atomic H adsorbed on Si-terminated tetragonal WSi2(112) precovered with 7.2 F per nm² (1.24 nm² cell) was studied in rev-vdW-DF2 (remark: the surface itself rearranges; may include a further rebuilding of the surface), where its d$_{min}$(H–W), adsorbate H to surface W equals 1.75 Å.